Zn at the Σ3 symmetric tilt GB (coherent twin, plane (112), axis [1-10]) in bcc W, solute in place of W, solute density per area 8.13 nm⁻² | r2SCAN + Landauer transport (remark: this method missed its lab check on pure metals' clean boundaries; may not be converged) | RA_doped − RA_clean 0.659 fΩ m² | specific resistance 1.65 fΩ m² | mean electron reflectivity 58.1 % | area-normalized Landauer conductance 0.3512 ×10¹⁵ S/m²